Simulation summary

1. Rh<sub>3</sub>CuAl<sub>2</sub> (space group P4/mmm), Ga-for-Al substitution, substituted fraction x = 1/8: DFT-PBEsol electronic DOS in a window of about ±0.4 eV centered on the Fermi energy 0.606 states/eV per atom